Computed values

Within rev-vdW-DF2, the CCCHCH(O)CHCH ring adsorbed on Ru(10-15) is found to have a net Bader charge on the adsorbate of -1.29 e, a work function change on adsorption (one adsorbate per 1.35 nm²) of -0.22 eV and a highest harmonic wavenumber of the adsorbate of 3052 cm-1. Within HSE06-D3//r²SCAN+rVV10, CO(ads) on dehydrated amorphous SiO2, 1.4 free OH per 100 Å², strained Si exposed (coverage 0.69 × 10¹⁴ cm⁻², molecular state) (remark: the same calculation in r2SCAN+rVV10 missed its lab check; one small patch, and a learned potential made the glass; the surface is metastable, as it has a lower form; at best metastable, as a reacted form is lower in r2SCAN+rVV10) is found to have an adsorption energy (negative if bound) of -0.29 eV. one Mg interstitial in organosilicate glass (SiCOH) with one CH3 per Si (defect charge 0, energetically preferred site of each cell, arithmetic mean over cells) was studied in DFT-r2SCAN (remark: this method missed its lab check; the glass is a bond-switching model), where its distance from Mg to its nearest atom equals 1.74 Å. Within RPBE//r²SCAN+rVV10, the ligand transfer F* + Si(CH3)4 → CH3* + SiF(CH3)3, which hands CH3 to a top Mg atom (originally bonded to 5 F) on MgF2 surface with (110) orientation (simulation cell with a 1.58 nm² cross-section parallel to the surface) (remark: not checked against measurements; the ligand ends on another atom) is found to have a reaction energy (from the separated reactants to the separated products) of 1.43 eV and a desorption energy of the gaseous product of -0.59 eV. Within transition-state theory on r²SCAN+rVV10, the reaction ZnEt2 → C4H9Zn* + H* (by C-H scission; ZnEt2 = diethylzinc) on clean (110) surface of molybdenum (1.12 nm² surface unit cell, gas-phase pressure of 10 Pa) (remark: this method missed its lab check on sticking probabilities; other bonds change too; with estimated vibrations) is found to have a log10 of the reverse rate constant in s⁻¹ (250 °C) of -0.8. An arsenic substitutional on oxygen in baddeleyite (ZrO2) (charge 0, spin 1/2, on the O site with 3 Zr at a mean 2.09 Å, about C1 symmetry, nucleus: O with 3 Zr at 2.08 to 2.23 Å, 2.6 Å from the atom with the most spin) was studied in r²SCAN on HSE06 geometries (remark: this charge is never the stable one), where its quadrupole coupling eQVzz/h of ¹⁷O equals -1.16 MHz and its net spin on the atom (in its Voronoi cell) equals 0.047 electrons. An H atom (of a hydroxyl; nearest O at 0.980 and 1.88 Å; its O has In at 2.13 Å (which has 6 O), In at 2.17 Å (6 O)) at interstitial H (charge +1; as a hydroxyl; nearest metals Ga at 2.4 Å, In at 2.5 Å, Ga at 2.6 Å, In at 2.7 Å and Ga at 2.8 Å) in amorphous In-Ga-O with In:Ga = 1:2 was studied in HSE06 on r²SCAN geometries (remark: such values missed their lab check, which had only other elements; a learned potential made the glass), where its quadrupole coupling C_Q of ²H equals 0.245 MHz and its field-gradient asymmetry η equals 0.08. Within r²SCAN-D4//ωB97X-D3(BJ), the gas-phase ion-pair formation e⁻ + C2H3Cl → CHCl⁺ + CH2⁻ + e⁻ (parent molecule: chloroethylene) (remark: not checked against measurements) is found to have a thermochemical threshold energy at 0 K of 15.27 eV. An O atom (bonded to 2 Ga at 1.85 to 1.89 Å and 1 Zn at 2.07 Å; 1.0 Å into the amorphous InGa3Zn2O8 from the interface) in a stack of all-amorphous Al2O3-on-InGa3Zn2O8 stack was studied in DFT-HSE06 (remark: one small model of the interface), where its intrinsic-atomic-orbital (IAO) charge of O (ground state) equals -0.92 e. gaseous COF2⁺ (doublet, cation of: carbonyl fluoride) was studied in ωB97X-D3(BJ), where its C-O distance equals 1.268 Å, its C-F distance (center to ligand) equals 1.244 Å, its F-C-F angle equals 121 degrees and its F-C-O angle equals 120 degrees. decomposition of surface-bound SiCl2OH to SiCl2* and OH* on Ru/Si-terminated CsCl-type RuSi (110) was studied in rev-vdW-DF2 (remark: this method missed its lab check), where its activation barrier from the adsorbed reactant equals 1.02 eV. Within HSE06 on r²SCAN geometries, an O vacancy (charge +1; the missing O was bonded to 1 Ga and 3 Zn; nearest metals Ga at 1.7 Å, Zn at 2.1 Å, Zn at 2.4 Å, Zn at 2.7 Å and Zn at 3.3 Å) in amorphous indium gallium zinc oxide with an atomic ratio of In:Ga:Zn = 1:3:6 (remark: not checked against measurements; a learned potential made the glass; this form is never the stable one in HSE06) is found to have a standard deviation of the whole ESR pattern from In, Ga and H hyperfine splittings of 116.7 mT, a standard deviation of the whole ESR pattern from In, Ga and H hyperfine splittings (without the nucleus that adds most) of 14.3 mT and a participation ratio of the spin (as a share of a cell of about 150 atoms) of 0.033. Within ωB97M-V/C-PCM//B3LYP-D4 with no outer waters, the aqueous equilibrium [Ba(H2O)9]²⁺ + HPO4²⁻ ⇌ [Ba(HPO4)(H2O)8] + H2O (ligand, in any protonation state: phosphate) (remark: the same calculation in ωB97M-V/SMD missed its lab check) is found to have a log10 of the binding constant at 25 °C of 12.7. Within r²SCAN+rVV10, an originally pristine wurtzite-type ZnO(10-10) surface carrying 17.9 H adatoms per nm² (simulation cell with a 1.34 nm² cross-section parallel to the surface) (remark: a rebuilt layer, which a real surface needn't reach) is found to have a mean Bader charge (added H bonded to 1 O) of 0.60 e and a mean H-O bond length (added H bonded to 1 O) of 0.971 Å. Within optB88-vdW//rev-vdW-DF2, Ir(MeCp)(chd) adsorbed on Ir(111) precovered with 7.4 O per nm² (1.61 nm² cell, chd: 1,3-cyclohexadiene) (remark: the same calculation in rev-vdW-DF2 missed its lab check on clean surfaces; an adsorbed state may be short-lived) is found to have an adsorption energy (negative if bound) of -1.24 eV and a change in adsorption energy from the clean surface (positive if weaker) of 0.02 eV. Within HSE06 + Boltzmann transport with a constant mean free path, hexagonal Lu5Pb3 intermetallic (space group P6_3/mcm) (r2SCAN-relaxed structure) (remark: the same calculation in r2SCAN missed its lab check) is found to have an apparent carrier density from the size of the mean Hall coefficient at 295 K of 0.933 ×10²² cm⁻³ and a Hall mobility at 295 K per nm of mean free path of 1.61 cm²/(V s). Within ωB97M-V//ωB97X-D3(BJ), the gas-phase dissociation As(OEt)2⁺ → As(OEt) + OEt⁺ (rearranged) (remark: not checked against measurements) is found to have a dissociation energy at 0 K of 2.53 eV. Within ωB97M-V without VV10//ωB97X-D3(BJ), gaseous Mo(CO)4(PH3) (name: tetracarbonyl(phosphine)molybdenum) (remark: not checked against measurements) is found to have a mean static electronic polarizability of 20.7 Å³. wurtzite-structure AlN containing 16.7 at.% calcium and 16.7 at.% titanium relative to total cations (σ = 0, single SQS configuration, Al32Ca8Ti8N48) was studied in DFT-PBEsol (remark: the same calculation in r2SCAN+rVV10 missed its lab check), where its optical permittivity perpendicular to c equals 5.66 and its optical permittivity along c equals 5.90. Within DFT-r2SCAN, a Ga atom (neighbours O at 1.80, 1.86 and 1.89 Å; H at 1.62 Å; nearest metal Ga at 2.83 Å; 1.62 Å from the defect) at an O vacancy holding one H (charge -1; as H on metal; the missing O was bonded to 1 In and 2 Ga; nearest metals Ga at 1.9 Å, Ga at 2.0 Å, In at 2.2 Å, In at 3.1 Å and Ga at 3.2 Å) in amorphous In-Ga-O with In:Ga = 1:1 (remark: such values missed their lab check; a learned potential made the glass; it may ionize in a larger cell; metals trap two of the electrons, and in HSE06 such forms are almost never as stable as charge +1) is found to have a quadrupole coupling C_Q of ⁷¹Ga of -20.3 MHz and a field-gradient asymmetry η of 0.71. Within r²SCAN on HSE06 geometries, a vacancy of Si in 4H-SiC (space group P63mc) (4H polytype, charge -3, spin 1/2, on the quasi-cubic site of Si, about Cs symmetry, nucleus: C with 4 Si at 1.88 to 1.90 Å, 2.99 Å from the atom with the most spin, mean of 2 alike) (remark: in a test radical the isotropic part was over 25% off the all-electron value) is found to have an isotropic ¹³C hyperfine coupling a of 4.91 MHz and an axial ¹³C hyperfine coupling b (A∥ = a + 2b) of 1.38 MHz. Within scalar-relativistic CCSD(T), a free pair of neutral sodium and iridium atoms (lowest state found, referenced to the free atoms) (remark: not checked against measurements; lacks spin-orbit coupling, which matters here) is found to have an interaction energy (0.9 Å apart) of 156.2 eV, an interaction energy (1 Å apart) of 98.50 eV, an interaction energy (1.1 Å apart) of 61.75 eV, an interaction energy (1.2 Å apart) of 38.62 eV, an interaction energy (1.3 Å apart) of 24.26 eV and an interaction energy (1.4 Å apart) of 15.44 eV. Within r²SCAN+rVV10, a free-standing (110) film of 10 cation layers cut from zinc blende (F-43m) AlN (indexed on a 4.4 × 4.4 × 4.4 Å cell, 2×2 cell, with 3 HF taken up on each face per 54 Å² cell) (remark: not checked against measurements) is found to have a change from the bulk in the spacing between cation layers 1 and 2 (counted from the surface, mean of both faces) of -2.2 %, a change from the bulk in the spacing between cation layers 2 and 3 (counted from the surface, mean of both faces) of 0.3 %, a change from the bulk in the spacing between cation layers 3 and 4 (counted from the surface, mean of both faces) of -0.1 %, a change from the bulk in the spacing between cation layers 4 and 5 (counted from the surface, mean of both faces) of 0.0 % and a change from the bulk in the spacing between cation layers 5 and 6 (counted from the surface, mean of both faces) of 0.0 %. the gas-phase dissociative electron attachment e⁻ + Mg(iPr-amd)2 → Mg(iPr-amd)⁻ + iPr-amd (iPr-amd: N,N'-diisopropylacetamidinato) was studied in ωB97M-V//ωB97X-D3(BJ) (remark: not checked against measurements), where its thermochemical threshold energy at 0 K equals 4.10 eV. the aqueous cleavage of the Si-H bond of SiH(SiH3)2-H (a cluster model of silicon) by HF with HCl (microsolvated by 3 additional H2O, c(preassociated etchant) = 1 mol/L, direct path without an adduct) was studied in ωB97M-V/C-PCM//B3LYP-D4 (remark: this method missed its lab check), where its Gibbs energy barrier at 25 °C (largest rise from the reactants or any minimum reached first) equals 104.6 kJ/mol and its log10 of the Eyring rate per bond in s⁻¹ (25 °C, 1 mol/L of preassociated etchant) equals -5.5. The etch reaction ZnCl2(s) + 2 CO(g) → ZnCl2(CO)2(g) of ZnCl2 (bulk) (space group Pna21) was studied in ωB97M-V//r²SCAN+rVV10 (remark: only r2SCAN+rVV10 has a lab check's verdict), where its overall reaction energy per atom removed equals 1.29 eV. the aqueous cleavage of the Zn-O bond of Zn(OH)(H2O)2-OGa(OH)2(H2O) (a cluster model of an oxide of In, Ga, Zn or Sn, such as IGZO or ITO) by H2O2 (keeping its O-O bond) (3 further explicit waters, etchant at 1 mol/L, an alternative to the lowest path found, a path on which the metal first binds the new group) was studied in ωB97M-V/SMD//B3LYP-D4 (remark: this method missed its lab check; the metal has fewer neighbors than in many solids, so may react far more easily than its film; the metal may hold too few waters; ωB97M-V's barriers on metals are below measured ones; forms with a further bridge, which can be much lower, were left out), where its Gibbs energy barrier at 25 °C (largest rise from the reactants or any minimum reached first) equals 20.1 kJ/mol. A Ga atom (bonded to 4 O; 3.25 Å from the defect) at interstitial H (charge +1; as a hydroxyl; nearest metals In at 2.5 Å, In at 2.6 Å, Zn at 2.8 Å, In at 3.1 Å and Ga at 3.3 Å) in amorphous indium gallium zinc oxide with an atomic ratio of In:Ga:Zn = 10:1:1 was studied in HSE06 on r²SCAN geometries (remark: such values missed their lab check; a learned potential made the glass), where its quadrupole coupling C_Q of ⁷¹Ga equals 15.5 MHz. a two-dimensional NbOCl2 monolayer with the NbOI2-type lattice (at -2% strain along the halogen-bridged axis with the other axis held, uniform polarization reversal at fixed lattice) was studied in DFT-r2SCAN (remark: not checked against measurements), where its switching barrier equals 32.41 meV per 8-atom cell. Within DFT-r2SCAN, a Ga atom (bonded to 5 O; 2.47 Å from the defect) at interstitial H (charge +1; as a hydroxyl; nearest metals Ga at 2.4 Å, In at 2.5 Å, Ga at 2.5 Å, Zn at 2.6 Å and Ga at 2.9 Å) in amorphous In-Ga-Zn oxide (In:Ga:Zn = 2:2:1) (remark: not checked against measurements; a learned potential made the glass; without the cell's charged background, about 0.2 eV higher per unit of positive charge; with the core hole its sign may differ) is found to have an initial-state Ga 1s binding-energy shift (relative to its element's mean in the defect-free film) of 0.17 eV and an initial-state Ga 1s binding-energy shift (relative to the same atom without the defect) of 0.32 eV. Bis(cyclopentadienyl)dihydridomolybdenum adsorbed on clean (111) surface of platinum (1.07 nm² surface unit cell, gas-phase pressure of 10 Pa) was studied in transition-state theory on optB88-vdW//r²SCAN+rVV10 (remark: not checked against measurements; its electronic state is in doubt; the adsorbed molecule has a nearly broken bond), where its log10 of the equilibrium fractional coverage by the intact molecule, ignoring reactions (250 °C) equals 0.0. Within r²SCAN + transition-state theory with r²SCAN vibrations, interstitial zirconium in orthorhombic ZrAl intermetallic (space group Cmcm) (remark: this method missed its lab check on diffusion in compounds; its lowest form is Zr on Al's site plus Al interstitial) is found to have a log10 of the defect's own diffusion coefficient in cm²/s at 300 °C (along a) of -13.4.